DFT (PBEsol) predicts that monoclinic Ir2O9PW2 (space group Pm, No. 6) (middle pair) has a density of states within about 0.4 eV of the Fermi level of 0.299 states/eV per atom. DFT (PBEsol) gives As-site Ge in monoclinic AsMn3 (space group P21/m, No. 11) (1 in 8) (remark: doubtful: it relaxed to a cell whose proportions differ from the given one's by over 8%) a density of states within about 0.4 eV of the Fermi level of 0.748 states/eV per atom, a spin polarisation near the Fermi level of -1.63 %, a net spin moment of the cell of 0.201 μB and a largest spin moment on one atom of 2.936 μB. LAK gives Y2Sc12Se15S (space group P-4m2) a density of states within about 0.4 eV of the Fermi level of 0.426 states/eV per atom. WC predicts that Pd-site Cu in cubic InPd3 (space group Pm-3m, No. 221) (1 in 24) has a density of states within about 0.4 eV of the Fermi level of 0.682 states/eV per atom. r2SCAN meta-GGA predicts that Fe5Co3B8 (space group Cm) has a density of states within about 0.4 eV of the Fermi level of 0.541 states/eV per atom, a spin polarisation near the Fermi level of -35.29 % and a largest spin moment on one atom of 2.102 μB. DFT (PBEsol) gives the neutral Y vacancy in tetragonal Au2RhY (space group P4/mmm, No. 123) (32-atom cell) a density of states within about 0.4 eV of the Fermi level of 0.362 states/eV per atom. DFT (PBEsol) predicts that Pd substituting for Co (8-fold site) in MnCo3Ga4 (space group P4/mmm) (1 in 12) has a density of states within about 0.4 eV of the Fermi level of 0.543 states/eV per atom, a spin polarisation near the Fermi level of -8.06 %, a net spin moment of the cell of 9.553 μB and a largest spin moment on one atom of 2.403 μB. DFT (PBEsol) predicts that monoclinic Cu3Ni8 (space group C2/m, No. 12) has a density of states within about 0.4 eV of the Fermi level of 1.412 states/eV per atom, a spin polarisation near the Fermi level of -49.00 %, a shear modulus (Hill average) of 89.57 GPa, a Young's modulus (Hill average) of 235.6 GPa, a largest spin moment on one atom of 0.608 μB and a Poisson's ratio (Hill average) of 0.315. HSEsol predicts that monoclinic Al6Au3Hf2Ni2PtZr4 (space group Cm, No. 8) has a density of states within about 0.4 eV of the Fermi level of 0.349 states/eV per atom and an energy of mixing from HfZr2Pt2NiAl3 and HfZr2Au2NiAl3 in the Amm2 structure of 5.668 meV/atom. r2SCAN+rVV10 predicts that tetragonal Au4GaLa2Si3 (space group P-4m2, No. 115) has a density of states within about 0.4 eV of the Fermi level of 0.333 states/eV per atom. r2SCAN meta-GGA predicts that alpha-O3Ti2 has a density of states within about 0.4 eV of the Fermi level of 0.532 states/eV per atom. r2SCAN+rVV10 predicts that trigonal BiCo2F9 (space group P321, No. 150) (remark: not the ground state; doubtful: the cell's symmetry or starting geometry may have kept it from a lower structure) has a density of states within about 0.4 eV of the Fermi level of 0.392 states/eV per atom and a spin polarisation near the Fermi level of -93.48 %. DFT (PBEsol) predicts that Sr-site Ba in orthorhombic AlPt4Si3Sr2 (space group C222, No. 21) (1 in 6) has a density of states within about 0.4 eV of the Fermi level of 0.548 states/eV per atom. HSE06 hybrid DFT gives the neutral Mn vacancy in tetragonal MnRh2Ti3 (space group P4/mmm, No. 123) (24-atom cell) a density of states within about 0.4 eV of the Fermi level of 0.504 states/eV per atom. DFT (PBEsol) predicts that Al-site Zn in tetragonal AlCrCu (space group P4/nmm, No. 129) (1 in 8) has a density of states within about 0.4 eV of the Fermi level of 0.467 states/eV per atom. r2SCAN+D3(BJ) predicts that Cl substituting for Te in 1T-SiTe2 (space group P-3m1) (1 in 18) has a density of states within about 0.4 eV of the Fermi level of 0.326 states/eV per atom.